{"formula": "BCu4P", "sg": "P4/mmm", "case": "on the lattice of Ni4BP", "xc": "HSEsol", "electronic density of states near the Fermi level (within about 0.2 eV) [states/eV per atom]": 0.302}
{"formula": "AuCuS (gold copper sulfide)", "sg": "Cmcm", "case": "on the lattice of AgCuS", "xc": "DFT-PBEsol", "electronic density of states near the Fermi level (within about 0.2 eV) [states/eV per atom]": 0.076}
{"formula": "intermetallic YbNi4Zn", "sg": "F-43m", "xc": "HSEsol", "remark": "doubtful", "electronic density of states near the Fermi level (within about 0.2 eV) [states/eV per atom]": 0.441, "electron spin polarization in an energy window around EF [%]": -58.26}
{"formula": "C2Sc4SeSn", "sg": "P-6m2", "xc": "HISS", "electronic density of states near the Fermi level (within about 0.2 eV) [states/eV per atom]": 0.148}
{"formula": "2H-niobium disulfide", "xc": "HISS", "electronic density of states near the Fermi level (within about 0.2 eV) [states/eV per atom]": 0.752}
{"formula": "CdSn4O5 (cadmium tin oxide)", "sg": "I-4m2", "case": "on the lattice of CdZn4O5", "xc": "DFT (LDA)", "electronic density of states near the Fermi level (within about 0.2 eV) [states/eV per atom]": 0.208}
{"formula": "intermetallic TaMn2", "sg": "I4/mmm", "xc": "vdW-DF-cx", "electronic density of states near the Fermi level (within about 0.2 eV) [states/eV per atom]": 1.521, "⟨vF⟩ [10⁵ m/s]": 2.390}
{"formula": "intermetallic TiNi4Ga", "sg": "F-43m", "case": "on the lattice of ZrNi4Ga", "xc": "DFT-r2SCAN", "electronic density of states near the Fermi level (within about 0.2 eV) [states/eV per atom]": 0.885, "polarization-averaged intraband plasma energy [eV]": 2.955, "directionally averaged resistivity–mean free path product [10⁻¹⁶ Ω m²]": 14.76}
{"formula": "CoGe2PtSi2", "sg": "R-3m", "case": "on the lattice of CoNiGe2Si2", "xc": "DFT-PBEsol", "electronic density of states near the Fermi level (within about 0.2 eV) [states/eV per atom]": 0.185, "polarization-averaged intraband plasma energy [eV]": 5.059, "ωp (basal plane) [eV]": 5.216, "intraband plasma frequency ωp (E ∥ c) [eV]": 4.730, "directionally averaged resistivity–mean free path product [10⁻¹⁶ Ω m²]": 16.72, "basal-plane ρλ [10⁻¹⁶ Ω m²]": 15.86}
{"formula": "intermetallic BaAuIn3", "sg": "I4mm", "case": "-1% biaxial strain in the (110) plane", "xc": "DFT-PBEsol", "electronic density of states near the Fermi level (within about 0.2 eV) [states/eV per atom]": 0.399, "energy difference ΔE with respect to the unstrained lattice [meV atom⁻¹]": 1.426, "average of the two in-plane principal stresses (tension taken as positive) [GPa]": -0.896}
{"formula": "La2PtPdP2 (lanthanum platinum palladium phosphide)", "sg": "P-6m2", "case": "+2% biaxial strain in the (0001) plane", "xc": "DFT-PBEsol", "electronic density of states near the Fermi level (within about 0.2 eV) [states/eV per atom]": 0.297, "energy difference ΔE with respect to the unstrained lattice [meV atom⁻¹]": 12.51, "average of the two in-plane principal stresses (tension taken as positive) [GPa]": 4.721}
{"formula": "intermetallic Mg4LaY", "sg": "F-43m", "xc": "DFT-PBEsol", "electronic density of states near the Fermi level (within about 0.2 eV) [states/eV per atom]": 1.071, "polarization-averaged intraband plasma energy [eV]": 3.404, "directionally averaged resistivity–mean free path product [10⁻¹⁶ Ω m²]": 14.08}
{"formula": "TiNi5P (titanium nickel phosphide)", "sg": "P4/mmm", "xc": "DFT-HSE06", "electronic density of states near the Fermi level (within about 0.2 eV) [states/eV per atom]": 0.310, "Hill shear modulus [GPa]": 71.36, "Hill-averaged Young's modulus [GPa]": 192.1, "elastic tensor component C11 [GPa]": 273.4, "elastic tensor component C12 [GPa]": 193.7, "elastic tensor component C13 [GPa]": 158.5}
{"formula": "intermetallic Rh3Pd", "sg": "I4/mmm", "xc": "DFT-PBEsol", "electronic density of states near the Fermi level (within about 0.2 eV) [states/eV per atom]": 1.488, "⟨vF⟩ [10⁵ m/s]": 3.489, "polarization-averaged intraband plasma energy [eV]": 7.073, "ωp (basal plane) [eV]": 7.491, "intraband plasma frequency ωp (E ∥ c) [eV]": 6.151, "directionally averaged resistivity–mean free path product [10⁻¹⁶ Ω m²]": 4.543}
{"formula": "Hf2ZrVN4", "sg": "Pmmm", "case": "on the lattice of Hf2ZrTiN4", "xc": "r2SCAN+D3(BJ)", "electronic density of states near the Fermi level (within about 0.2 eV) [states/eV per atom]": 0.289, "electron spin polarization in an energy window around EF [%]": 2.56, "maximum site-projected spin moment [μ_B]": 1.926}
{"formula": "intermetallic CuIn5", "sg": "P4/mmm", "xc": "DFT-HSE06", "electronic density of states near the Fermi level (within about 0.2 eV) [states/eV per atom]": 0.382}